{"formula": "Pca2₁ HfO2 with 12.5% Al on cation sites, compensated by vacancies on 3.12% of O sites", "case": "(001)-oriented film at -2% epitaxial strain, biaxial, one Hf28Al4O62 special quasirandom structure, uniform switching through the Pbcm phase, oxygen ions passing through the cation planes", "xc": "r2SCAN+rVV10", "remark": "a more distorted form of the stress-free polar phase is lower", "volume per cation site at the transition state [Å^3]": 31.10, "calculated bandgap (at the transition state) [eV]": 3.61}
{"formula": "RuSi (ruthenium monosilicide)", "sg": "Pm-3m, cubic", "case": "under [111] uniaxial compressive stress", "xc": "DFT-r2SCAN", "remark": "past the first instability in r2SCAN", "ε_trans along [1-10] at ε_axial = −24% [%]": 9.2, "ε_trans along [1-10] at ε_axial = −26% [%]": 10.4, "ε_trans along [1-10] at ε_axial = −28% [%]": 11.7, "ε_trans along [1-10] at ε_axial = −30% [%]": 13.2}
{"formula": "aqueous-phase Si–N bond breaking by H3PO4 in silicon nitride modeled by the SiF3-NHSiH3 cluster", "case": "associative alternative to the lowest reaction path identified, at 1 M etchant with 2 more explicit waters", "xc": "ωB97M-V/C-PCM//B3LYP-D4", "remark": "this method missed its lab check; ωB97M-V's Si-N barriers are far below those from measured etch rates", "free energy of activation ΔG_act (25 °C, max. rise from reactants or any prior minimum) [kJ/mol]": 53.2}
{"formula": "Ni occupying Si sites at the coincidence-lattice interface of tetragonal WSi2(110) against Ti-terminated TiN(111)", "case": "most compressed Si site substituted (one solute per 0.71 nm²), 4:9 commensurate cells, misorientation 0.2°, TiN strains 1.2% and 0.4%", "xc": "DFT-r2SCAN", "remark": "not checked against measurements; an idealized interface, with no sites tried inside the TiN", "E_seg relative to a substitutional site in bulk WSi2 (negative if bound) [eV]": -0.24}
{"formula": "thermal ALD Ir on Ir(211), pulse sequence Ir(CH2CHCH2)(CO)3 → O2 → H2", "case": "doses: 10 Pa for 2 s then 100 Pa for 10 s then 100 Pa for 10 s, with 5 s purges", "xc": "a mean-field microkinetic model on RPBE//rev-vdW-DF2 (worse than guessing on published processes)", "remark": "this model missed its lab check; every site acts as a step edge in the model; the precursor already loosens a ligand as it lands; the model has no sink for the precursor's carbon, so any that stays limits growth; etching, with solid C favoured; that may be false, as this functional puts deposition too far uphill; etching may be this functional's error", "net GPC (Ir, 200 °C) [atoms/nm²]": -7.2}
{"formula": "the gas-phase dissociative ionization e⁻ + InCl2(hmds) → InCl2 + hmds⁺ (rearranged) + 2 e⁻", "case": "hmds: bis(trimethylsilyl)amido", "xc": "ωB97M-V//ωB97X-D3(BJ)", "remark": "not checked against measurements", "minimum energy thermochemically required for the reaction at 0 K [eV]": 8.92}
{"formula": "NbSi2 (niobium disilicide)", "sg": "P6_222, hexagonal", "case": "nickel diffusion via vacancies, occupying the Nb lattice site, associated with a missing Nb atom", "xc": "PBEsol on r2SCAN geometries", "remark": "not checked against measurements", "Eb(solute–vacancy), with Eb > 0 for attraction [eV]": 0.17}
{"formula": "amorphous 4:1:1 indium-gallium-zinc oxide", "case": "O atom (bonded to 2 In and 2 Zn; to 2 In and 1 Zn without the defect; 3.65 Å from the defect) at an O vacancy with one H 3.7 Å away (charge -1; as H on metal; the missing O was bonded to 4 In; the metals nearest to the vacant site are Ga at 1.7 Å, In at 1.7 Å, In at 1.8 Å, In at 3.2 Å and Zn at 3.6 Å)", "xc": "LAK on r2SCAN geometries", "remark": "such values missed their lab check; a learned potential made the glass; it may ionize in a larger cell; metals trap two of the electrons, and in HSE06 such forms are almost never as stable as charge +1", "¹⁷O quadrupole coupling constant (C_Q) [MHz]": 3.98}
{"formula": "GaN(10-10), with one NH2 on each top Ga and one H on each top N", "case": "C atom (in C2H3O2, which has no bond to the surface; bonded to 3 H and C) of reacted acetic acid (split into C2H3O2 (with no bond to the surface) and H (on N)), coverage 1.01 per nm²", "xc": "PBEsol ΔSCF on r2SCAN+rVV10 geometries", "remark": "not checked against measurements; other products may be lower", "C 1s binding energy shift relative to C bonded to 3 H and C in gas-phase AcOH [eV]": -2.42}
{"formula": "hydroxylated α-cristobalite SiO2(101) with 4.9 single silanols per nm²", "case": "reaction O-Ni(iPr-amd)* + H2S → O-Ni(SH)* + HiPr-amd (co-reactant's ligand exchange; following O-H* + Ni(iPr-amd)2 → O-Ni(iPr-amd)* + HiPr-amd; the grafted Ni is bonded to one O and one OH of the surface; iPr-amd = N,N'-diisopropylacetamidinato), cell cross-section 1.63 nm² parallel to the surface", "xc": "transition-state theory on RPBE//r2SCAN+rVV10", "remark": "r2SCAN+rVV10 missed its lab check on barriers; a lower path may exist; a spin crossing wasn't calculated; the reference surface isn't in its lowest form; the reference surface relaxed to a lower form", "log10 of the number of barrier crossings per second per free site from the gas at 1 Torr, 100 °C": -7.8, "log10 of the number of barrier crossings per second per free site from the gas at 1 Torr, 200 °C": -5.9, "log10 of the number of barrier crossings per second per free site from the gas at 1 Torr, 300 °C": -4.7, "log10 of the number of barrier crossings per second per free site from the gas at 1 Torr, 400 °C": -3.8, "log10 of the rate coefficient in s⁻¹ for crossing the barrier out of the adsorbed state at 100 °C": -0.5, "log10 of the rate coefficient in s⁻¹ for crossing the barrier out of the adsorbed state at 200 °C": 2.3}
{"formula": "EtOH adsorbed on GaAs(100)-(2×2), ending in As-S pairs", "case": "molecularly adsorbed at 0.78 per nm²", "xc": "r2SCAN+rVV10", "surface deformation energy [eV]": 0.03, "E(adsorbate in adsorbed geometry) − E(relaxed free adsorbate) [eV]": 0.01, "interaction energy between the deformed adsorbate and the deformed surface [eV]": -0.65, "ΔEc,nl on adsorption (nonlocal dispersion term) [eV]": -0.24}
{"formula": "interstitially incorporated O close to where the SiO2 film meets the 4H-SiC(1-100) substrate", "case": "0.0 Å into the 4H-SiC from interface 2, bonded to 2 Si at charge +1, bonded to 2 Si at charge -2, Fermi level at the VBM of 4H-SiC, against O2 molecules", "xc": "DFT-r2SCAN", "remark": "one site in one model; the defect moves or rebonds away from this site; not checked against measurements", "E_form(q = 0) [eV]": -0.68, "E_form(q = -2) [eV]": 3.69}
{"formula": "rutile SnO2", "sg": "P42/mnm", "case": "Al on Sn's site next to Ta on Sn's site, charge +1, spin 1/2, about Cs symmetry, nucleus: Sn with 6 O at 2.07 to 2.08 Å, 4.6 Å from the atom with the most spin", "xc": "DFT-HSE06", "remark": "the isotropic part lacks core polarization", "isotropic component of the tin-119 hyperfine tensor [MHz]": 16.5, "anisotropic ¹¹⁹Sn hyperfine coupling constant b (A∥ = a + 2b) [MHz]": 0.40}
{"formula": "amorphous In-Zn oxide (In:Zn = 1:3)", "case": "O atom (bonded to 1 In and 3 Zn; 3.37 Å from the defect) at interstitial H (charge -1; as a hydroxyl; nearest metals Zn at 2.4 Å, Zn at 2.4 Å, Zn at 2.7 Å, Zn at 2.8 Å and Zn at 2.9 Å)", "xc": "DFT-r2SCAN", "remark": "not checked against measurements; a learned potential made the glass; it may ionize in a larger cell; metals trap two of the electrons, and in HSE06 such forms are almost never as stable as charge +1; includes a lasting rearrangement of the glass; without the cell's charged background, about 0.2 eV higher per unit of positive charge; with the core hole its sign may differ", "initial-state contribution to the O 1s binding energy shift from the average over O atoms in the defect-free film [eV]": 0.16, "initial-state O 1s core-level binding energy shift relative to the same atom in the defect-free structure [eV]": -0.05}
{"formula": "(001)-oriented SnF4 surface", "case": "ligand transfer F* + BCl3 → Cl* + BFCl2, which hands Cl to a top Sn atom (originally bonded to 6 F; already with 2 Cl in place of as many F), simulation cell with a 1.65 nm² cross-section parallel to the surface", "xc": "rev-vdW-DF2//r2SCAN+rVV10", "remark": "r2SCAN+rVV10 missed its lab check on barriers; includes a rearrangement after desorption", "overall activation barrier including product desorption (maximum energy increase from any state to a subsequent one) [eV]": 0.46}
{"formula": "β-Si3N4(0001), 6.0 nm⁻² NH2 + 6.0 nm⁻² NH, + 5.3 nm⁻² HCl", "case": "one impact of a neutral 25 eV Ar atom, normal incidence (θ = 0°), target point 0.1 Å from the highest Si atom, passing 1.22 Å from H 4.1 Å above the top and 0.33 Å from H 3.1 Å above the top, slab held at 0 K, depth below the uppermost host atom (negative values above it)", "xc": "r2SCAN molecular dynamics", "remark": "one trajectory, not a mean", "projectile–nearest-atom separation at 1.2 fs [Å]": 2.98, "projectile–nearest-atom separation at 7.1 fs [Å]": 2.40, "projectile–nearest-atom separation at 13 fs [Å]": 1.90, "projectile–nearest-atom separation at 19 fs [Å]": 1.73, "projectile–nearest-atom separation at 24 fs [Å]": 1.65, "projectile–nearest-atom separation at 26.5 fs [Å]": 1.71}